DFT results

| Crystal | Space group | Theory | Calculated smallest valence-to-conduction band separation at the same k-point [eV] | Calculated band gap including spin-orbit coupling [eV] |
|---|---|---|---|---|
| ordered Hg0.25Zn0.75S | Pmn21, orthorhombic | HSE | 2.46 | 2.45 |